Computed values

With PBEsol, we obtain for MgCdZn2Sn2O8 in C2/m, No. 12 an energy of mixing from MgZnSnO4 and CdZnSnO4 in the Imma structure of 9.520 meV/atom.